{"formula": "hexagonal CaZrB4", "sg": "P6/mmm", "xc": "r2SCAN", "average Bader volume of Ca [Å^3]": 12.0, "average Bader volume of Zr [Å^3]": 11.7, "average Bader volume of B [Å^3]": 10.9}